Calculations on Ti-site Rh (Rh$_{\mathrm{Ti}}$) in tetragonal SrTiO$_3$ (charge 0, spin 1/2, about C1 symmetry, nucleus: Ti with 6 O at 1.87 to 2.04 Å, 3.95 Å from the atom with the most spin) with r²SCAN on HSE06 geometries (remark: not checked against measurements; some of the distortion may be the host's own) yield a nuclear quadrupole coupling constant C$_Q$ of ⁴⁷Ti of 3.49 MHz.

With PBEsol on HSE06 geometries, we obtain for Ga-site Ti neighboring the Ga vacancy (Ti$_{\mathrm{Ga}}$–V$_{\mathrm{Ga}}$) in monoclinic Ga$_2$O$_3$ (charge +1, spin 1/2, on the Ga site with 4 O at a mean 1.84 Å and the Ga site with 4 O at a mean 1.84 Å, about C2 symmetry, nucleus: Ti with 6 O at 1.86 to 2.05 Å, part of the defect, 3.67 Å from the atom with the most spin) (remark: not checked against measurements; the ground state is unsure; may be spin-contaminated) a nuclear quadrupole coupling constant C$_Q$ of ⁴⁷Ti of 17.1 MHz.

With r²SCAN on HSE06 geometries, we obtain for Co on Ti's site in anatase TiO2 (I41/amd) (charge 0, spin 1/2, about C2v symmetry, nucleus: Ti with 6 O at 1.92 to 2.00 Å, 3.03 Å from the atom with the most spin, mean of 2 alike) (remark: not checked against measurements; a lower, rearranged state exists) a nuclear quadrupole coupling constant C$_Q$ of ⁴⁷Ti of -10.9 MHz.

Calculations on F on O's site next to Ti on Hf's site in monoclinic HfO2 (P21/c) (charge -1, spin 1, on the O site with 3 Hf at a mean 2.08 Å, about C1 symmetry, nucleus: Ti with 6 O at 2.13 to 2.34 Å and 1 F at 2.22 Å, part of the defect and with the most spin) with HSE06 (remark: not checked against measurements) yield a nuclear quadrupole coupling constant C$_Q$ of ⁴⁷Ti of 18.7 MHz and an asymmetry of the EFG tensor of 0.18.